Simulation summary

With HSE12s, we obtain for Hf4SSe [P-6m2, #187] a D(E) averaged from about 0.4 eV below to about 0.4 eV above E_F of 0.388 states/eV per atom.

With v2-sregTM, we obtain for a substitutional Ag impurity at the Mo site (Ag(Mo)) in MoP2 [Cmc2_1, #36] (25% Ag) a D(E) averaged from about 0.4 eV below to about 0.4 eV above E_F of 0.321 states/eV per atom.

With GGA-PBEsol, we obtain for IrMoRhW [Pmmm, #47] a D(E) averaged from about 0.4 eV below to about 0.4 eV above E_F of 0.564 states/eV per atom.

With SOGGA11, we obtain for Au substituting for Rh in Zr5Rh2Pt [Fmmm] (1 in 8) a D(E) averaged from about 0.4 eV below to about 0.4 eV above E_F of 1.084 states/eV per atom.

With HSE12s, we obtain for a substitutional Ge impurity at the Si site (Ge(Si)) in CoSiTa [Pnma, #62] (1 in 8) a D(E) averaged from about 0.4 eV below to about 0.4 eV above E_F of 0.208 states/eV per atom.

Calculations on Ag3AuO10Ru2 [Pmm2, #25] with vdW-DF-cx yield a D(E) averaged from about 0.4 eV below to about 0.4 eV above E_F of 0.316 states/eV per atom, a spin polarisation near the Fermi level of -6.39 % and a largest single-site spin moment (m_max) of 0.157 Bohr magnetons.

Calculations on S substituting for O in Ba2IrO4 [P4/mmm] (1 in 16) with GGA-PBEsol (remark: not the ground state; doubtful: the moment doesn't fit the electron count, so bands are partly filled on this k-mesh) yield a D(E) averaged from about 0.4 eV below to about 0.4 eV above E_F of 0.469 states/eV per atom, a spin polarisation near the Fermi level of -4.28 %, a total spin magnetic moment of the cell of 10.23 Bohr magnetons and a largest single-site spin moment (m_max) of 1.135 Bohr magnetons.

With GGA-PBEsol, we obtain for a substitutional Ti impurity at the Y site (Ti(Y)) in MgSn9Y2 [P4/mmm, #123] (1 in 4) a D(E) averaged from about 0.4 eV below to about 0.4 eV above E_F of 0.534 states/eV per atom.